DFT results

r2SCAN predicts that Ca3Mn2O7 (calcium manganese oxide) in Cmc21, no. 36 has a maximum local spin moment of 2.840 Bohr magnetons.
PET-MAD-S 1.6 (machine-learned potential) predicts that powellite (CaMoO4) (biaxially strained by -0.5% in the (001) plane) has an E(ε) − E(0) of 0.362 meV per atom and an average in-plane stress (σxx + σyy)/2 (tensile > 0) of -0.897 GPa.